According to HSE, P_Si at a Si dangling-bond site backed by three O atoms near the SiO2/4H-SiC{0001} interface (depth 4.6 Å in a-SiO2 from interface 1, on Si-face 4H-SiC (0001)) (remark: one site in one model; shallow levels aren't counted) has a charge state of lowest formation energy for EF from Ev to Ec of 4H-SiC of 0.00 e.